Calculated properties

V-phase Sc2AlSi2(100) surface, 19.6-Å-thick slab
functional: r²SCAN
γ_surf: 1.54 J m⁻²

tetragonal sodium cadmium titanium oxide (Na2CdTiO4) (space group I-4), (100) surface, 12.7-Å-thick slab
functional: MS-PBEl
remark: doubtful: it includes the strain energy of another functional's geometry
γ_surf: 0.82 J m⁻²

tetragonal francium sodium hydride (FrNaH2) (space group P4/nmm), (100) surface, 13.5-Å-thick slab
functional: r²SCAN
γ_surf: 0.24 J m⁻²

monoclinic In6PSb5(100) surface (space group C2), 20.4-Å-thick slab
functional: LDA
remark: doubtful: it includes the strain energy of another functional's geometry
γ_surf: 0.55 J m⁻²

orthorhombic Pd-Cu-Al compound Pd6CuAl2(001) surface (space group Fmmm), 6.1-Å-thick slab
functional: r2SCAN+D3(BJ)
γ_surf: 2.11 J m⁻²

tetragonal Rh-Ni compound Rh8Ni(001) surface (space group I4/mmm), 5.6-Å-thick slab
functional: HISS
remark: doubtful: it includes the strain energy of another functional's geometry
γ_surf: 2.59 J m⁻²

cubic Ta-Mo-Ni-Al compound TaMoNiAl(110) surface (space group F-43m), 10.8-Å-thick slab
functional: r2SCAN+rVV10
γ_surf: 2.60 J m⁻²

orthorhombic Zn-In compound Zn3In(010) surface (space group Cmcm), 12.6-Å-thick slab
functional: PET-OMat-S (machine-learned potential)
γ_surf: 0.29 J m⁻²